Computed values

With r2SCAN+rVV10, we obtain for monoclinic Mg3In2F8 (C2/m) a Mg–F nearest-neighbor distance of 1.97 Å and an In–F nearest-neighbor distance of 2.35 Å.
With r2SCAN+rVV10, we obtain for trigonal MgBr2 (magnesium bromide) (P-3m1) a Mg–Br nearest-neighbor distance of 2.67 Å.